Computed values

We ran rev-vdW-DF2 on the reaction CoCp(CO)2* → Co(CO)2* + (Cp)* on Si-terminated CoSi2(111) precovered with 3.4 (Cp) per nm² (1.49 nm² surface supercell) (remark: this method missed its lab check on clean surfaces' barriers; the barrier may be far too high, as the path may not begin at the reactant's lowest pose; the layer rearranges into a higher form than its reference, and a lower one may exist; the search may have missed a lower arrangement of the layer; DFT didn't follow the whole path) and found that its activation barrier from the adsorbed reactant is 1.96 eV and its energy of the transition state relative to the gas-phase reactant is 1.31 eV.
When a surface O atom (bonded to H and Si, and to Mg of the adsorbate; donating an H bond to N; level with the adsorbate-free surface's top heavy atom) beside intact adsorbed MgCp2 on β-Si3N4(0001) with 6.0 OH and 6.0 NH per nm² (coverage 0.67 per nm²) is calculated with HSE06 ΔSCF on r2SCAN+rVV10 geometries (remark: its lab check passed, but had no case like this; the surface is metastable, as it has a lower form), the core-level O 1s binding energy (from the vacuum level of the adsorbate-free surface, calibrated to one measured line) is 538.00 eV.
When atomic Cl adsorbed on Al-terminated Al3Ta(110) precovered with 4.3 I per nm² (1.4 nm² cell) is calculated with r2SCAN+rVV10//rev-vdW-DF2 (remark: the same calculation in rev-vdW-DF2 missed its lab check on clean surfaces), the adsorption energy (negative if bound) is -3.36 eV and the change in adsorption energy from the clean surface (positive if weaker) is 0.56 eV.
When S substituting for O in hafnium zirconium oxide (HfZrO4) (space group Pc) (2Hf+1Zr-coordinated O site (mean 2.11 Å), net spin polarization 0 μB in the +4 charge state and 1 μB in the +3 charge state, +4 state taken in its metastable configuration) is calculated with HISS (remark: it has rearranged away from the named sites; one charge is never the lowest (negative U); the host also self-traps holes; such barriers missed their lab check, and real ones can be far lower), the classical capture barrier from the configuration-coordinate curves (hole capture at charge +3) is 0.00 eV and the Marcus capture barrier (hole capture at charge +3) is 0.01 eV.
When C substituting for O complexed with N substituting for O in hafnium oxide (HfO2) (space group Pca2_1) (q = +1, 4-coordinate O site, point group C1) is calculated with r²SCAN, the bond length C-N (at the defect) is 1.327 Å and the net spin moment is 0 μB.
When Os diffusing by the vacancy mechanism in Nb (space group Im-3m) (substitutional on the Nb site, paired with V_Nb) is calculated with RPBE on r2SCAN geometries (remark: not checked against measurements), the migration barrier (in all three dimensions) is 1.92 eV, the top of the highest hop in which the guest moves (above the lowest guest-vacancy pair) is 1.92 eV and the solute-vacancy binding energy (positive if they attract) is 0.22 eV.
We ran DD-PBE0 on HSE06 geometries on Ru on Al's site in wurtzite AlN (space group P63mc) (charge -2, spin 3/2, about C3v symmetry, nucleus: Ru with 4 N at 2.16 to 2.21 Å, part of the defect and with the most spin) and found that its net spin on the atom (in its Voronoi cell) is 2.259 electrons.
We ran rev-vdW-DF2 on Al(CH3CH(CH2)CH3)F2(ads) on Al-terminated ZrAl3(110) in the D0₂₃ structure and found that its shortest bond from adsorbate Al to surface Al is 2.83 Å, its shortest bond from adsorbate Al to surface Zr is 2.96 Å, its shortest bond from adsorbate F to surface Al is 1.87 Å, its Al-C bond length within the adsorbate is 1.98 Å, its C-C bond length within the adsorbate is 1.53 Å and its longest Al-F bond length within the adsorbate is 1.86 Å.
When P substituting for Se complexed with a W-site vacancy in 2H-WSe2 (space group P6_3/mmc) (2H polytype, at the measured lattice, charge -1, Cs symmetry, atom: the defect's P, with 1 Se and 2 W as neighbours) is calculated with r²SCAN (remark: the ground state's spin is unsure), the on-site force constant (stiffest axis, with all other atoms held) is 15.8 eV/Å², the on-site force constant (middle axis, with all other atoms held) is 10.8 eV/Å² and the on-site force constant (softest axis, with all other atoms held) is 3.69 eV/Å².
When a C atom (bonded to 4 F) of intact adsorbed CF4 on pristine (-111) facet of m-ZrO2 (surface concentration Γ = 0.75 nm⁻²) is calculated with r2SCAN+rVV10, the shortest bond length C-F is 1.31 Å, the longest bond length C-F is 1.34 Å and the height above the adsorbate-free surface's top heavy atom is 2.1 Å.
We ran rev-vdW-DF2//r2SCAN+rVV10 on the etch step (*Ge)(*GeH)2Ge• + CF4(g) → (*Ge)(*GeH)2GeF + CF3(g) (the dangling bond taking F from CF4) on Ge(110), with one H on each top Ge atom (1.36 nm² cell) (remark: not checked against measurements) and found that its adsorption energy before reaction (negative if bound) is -0.13 eV, its reaction energy (from the separated reactants to the separated products) is 0.70 eV, its reaction energy (from the separated reactants to the adsorbed products, before desorption) is 0.54 eV and its desorption energy of the gaseous product is 0.16 eV.
We ran LAK on r2SCAN geometries on a Ga atom (bonded to 4 O at 1.83 to 1.88 Å) in amorphous indium gallium zinc oxide with an atomic ratio of In:Ga:Zn = 4:1:1 (sample 7, generated by quenching, no defect introduced) (remark: such values missed their lab check; a learned potential made the glass) and found that its quadrupole coupling C_Q of ⁷¹Ga is 11.5 MHz.
When the aqueous cleavage of the Si-O bond of Si(OH)2-O in the ring Si(OH)2O(SiH2O)3 (a cluster model of SiO2) by OH⁻ with N(CH3)4⁺ (associative mechanism, 3 additional explicit waters, preformed etchant complex at 1 mol/L) is calculated with ωB97M-V/SMD//B3LYP-D4 (remark: this method missed its lab check), the electronic energy of the reactant complex relative to the separated reactants is -103.7 kJ/mol, the electronic energy of the first transition state relative to the separated reactants (Si-O forms and H transfer) is -46.1 kJ/mol, the electronic energy of the intermediate relative to the separated reactants (adduct) is -91.7 kJ/mol, the electronic energy of the second transition state relative to the separated reactants (Si-O breaks) is -65.1 kJ/mol and the electronic energy of the product complex relative to the separated reactants is -97.6 kJ/mol.
We ran optB86b-vdW on r2SCAN geometries on Ge diffusing by the vacancy mechanism in Au-Al compound AuAl2 (space group Fm-3m) (substitutional on the Al site, paired with V_Al) (remark: the same calculation in r2SCAN missed its lab check) and found that its activation energy of diffusion at a fixed vacancy concentration is 0.66 eV.
We ran rev-vdW-DF2 with spin-orbit coupling on a bilayer of GaSe-type Ga2SeTe (Se-Ga-Ga-Te from the bottom) on SnSe2 in AbC BaaB stacking (sites labeled bottom to top, uppercase for anions and lowercase for cations, strained to the same lattice parameter) (remark: not checked against measurements; rough, as the gap is nearly or fully closed; a negative gap means that bands overlap) and found that its calculated band gap is -0.18 eV.
When an O atom (bonded to 1 In and 3 Zn; 2.81 Å from the defect) at interstitial H (charge +1; as a hydroxyl; nearest metals Zn at 2.3 Å, Zn at 2.4 Å, In at 2.5 Å, Zn at 2.5 Å and Zn at 2.6 Å) in amorphous In-Zn mixed oxide with a molar In-to-Zn ratio of 1:2 is calculated with r²SCAN (remark: such values missed their lab check; a learned potential made the glass), the quadrupole coupling C_Q of ¹⁷O is -1.46 MHz and the field-gradient asymmetry η is 0.56.
We ran r²SCAN on Sr substituting for Al in gallium aluminum arsenide (Ga7AlAs8) (space group F-43m) (atomically ordered alloy) and found that its Bader charge of the Sr atom (defect charge 0) is 1.39 e and its Bader charge of the Sr atom (defect charge -1) is 1.40 e.
We ran TASK on C substituting for O near the a-HfO2/a-InGa3Zn2O8 interface (in the amorphous InGa3Zn2O8, 1.9 Å away from interface 1) (remark: one site in one model; shallow levels aren't counted; includes a wider rearrangement of the stack) and found that its stable charge with the Fermi level at the VBM of amorphous InGa3Zn2O8 is 6 e and its stable charge with the Fermi level at the CBM of amorphous InGa3Zn2O8 is -2 e.
When a bilayer of GaSe-type GaInSe2 (Se-Ga-In-Se from the bottom) on ZrSe2 in AbC BccB stacking (sites lettered from the bottom, anions in capitals, strained to a common lattice) is calculated with DFT-LDA (remark: not checked against measurements), the energy relative to AbC AbbA stacking is 32.49 meV per unit cell, the interlayer spacing between the facing atomic planes is 3.058 Å, the electrostatic potential step (vacuum above minus below) is -244.7 mV, the interlayer shear mode of rigid layers is 10.5 cm-1 and the interlayer breathing mode of rigid layers is 28.6 cm-1.
We ran HSE06 on r2SCAN geometries on an O atom (bonded to 1 In, 1 Ga and 2 Zn; 3.90 Å from the defect) at interstitial H (charge +1; as a hydroxyl; nearest metals Zn at 2.6 Å, Ga at 2.8 Å, In at 2.8 Å, In at 2.8 Å and Ga at 2.9 Å) in amorphous indium gallium zinc oxide with an atomic ratio of In:Ga:Zn = 2:1:3 (remark: such values missed their lab check; a learned potential made the glass; includes a lasting rearrangement of the glass) and found that its quadrupole coupling C_Q of ¹⁷O is 1.91 MHz.
When B substituting for Ga complexed with Ca substituting for Ga in α-GaN (charge 0, Cs symmetry, local vibrational mode: the 2nd highest of 9) is calculated with HSE06 at r2SCAN's lattice, the harmonic wavenumber is 946 cm-1.
We ran r²SCAN on a hydroxyl's H at interstitial H (charge +1) in amorphous In2O3 (a-In2O3) (remark: such values missed their lab check, which had only other elements; a learned potential made the glass; some sites aren't minima in HSE06; some sites include a lasting rearrangement of the glass) and found that its size of the quadrupole coupling C_Q of ²H (mean over 29 sites) is 0.237 MHz, its size of the quadrupole coupling C_Q of ²H (lowest of 29 sites) is 0.108 MHz, its size of the quadrupole coupling C_Q of ²H (highest of 29 sites) is 0.298 MHz, its scatter (1σ) of the size of the quadrupole coupling C_Q of ²H (over 29 sites) is 0.046 MHz, its size of the quadrupole coupling C_Q of ²H (mean over the 6 sites where its O is bonded to 2 In) is 0.233 MHz and its size of the quadrupole coupling C_Q of ²H (mean over the 22 sites where its O is bonded to 3 In) is 0.237 MHz.
We ran RPBE on r2SCAN+rVV10 geometries on a zero-bias junction of w-Al0.67Sc0.33N(0001) with Ti-terminated TiN(111) on both sides (8 cation planes thick, ordered alloy with zigzag chains of the rarer cation, rock-salt TiN strained to fit the film, abrupt single-domain model, with 1 N removed and 1 O added for each outermost cation at its top interface, polarized away from the top interface) (remark: the same calculation in HSE06 missed its lab check; the electrode is strained by up to 5.6%) and found that its electron barrier (interface that the polarization points away from) is 0.95 eV, its electron barrier (interface that the polarization points toward) is 1.60 eV, its hole barrier (interface that the polarization points away from) is 2.11 eV and its hole barrier (interface that the polarization points toward) is 1.46 eV.
When a shorted FeCAP made of (111)-oriented Pca21 HfO2 and Ru(0001) electrodes (6 cation planes thick, hcp Ru strained to fit the film, abrupt single-domain model, polarization counted from cubic fluorite, with 1/2 O removed and 1/2 N added for each outermost cation at its top interface, polarized away from the top interface) is calculated with RPBE on r2SCAN+rVV10 geometries (remark: not checked against measurements), the out-of-plane electric field in the film (negative if it opposes the polarization) is 1.9 MV/cm.